Simulation summary

## SrPbScBiO<sub>6</sub> in #146
PBEsol results
transverse speed of sound in a polycrystal: 2.683 km/s
elastic Debye temperature: 370.8 K

## SrCa<sub>2</sub>Cr<sub>3</sub>Ni<sub>3</sub>P<sub>6</sub> in #22
MACE-MPA-0 (machine-learned potential) results
transverse speed of sound in a polycrystal: 2.504 km/s
elastic Debye temperature: 326.5 K